Calculated properties

crystal	symmetry	method	result
GaAl4P5	I-4m2	GFN1-xTB (tight binding)	elastic stiffness c44 48.44 GPa; Hill-averaged Poisson ratio 0.265; H_V (empirical estimate) 5.648 GPa; longitudinal sound velocity v_l (polycrystalline) 6.766 km s⁻¹; isotropic aggregate V_S 3.829 km s⁻¹; Debye temperature from elastic wave velocities 454.9 K
MgPbF6	Fm-3m	HSE	density 4.346 g/cm^3; avg. NN distance r_NN 1.994 Å; a 8.083 Å; mean distance between the lead site and the 6 closest atoms 2.056 Å
In3GaSb4	Pmm2	GGA-PBEsol	cell volume per atom 33.1 Å^3/atom
Ti3Pt2PdZn2Al	Amm2	HSE	cell volume per atom 15.0 Å^3/atom
CaAlAsO	P6_3mc	r²SCAN	a 3.900 Å; lattice parameter c 11.30 Å; density 3.524 g/cm^3; avg. NN distance r_NN 2.078 Å
CsIrS2	R3m	GGA-PBEsol	formation energy -0.74 eV/atom
ScHfN	P3m1	GGA-PBEsol	cell volume per atom 15.4 Å^3/atom
Ta2NiAl3	R-3m	mBEEF	near-Fermi-level density of states (DOS, window half-width ≈ 0.2 eV) 0.497 states/eV per atom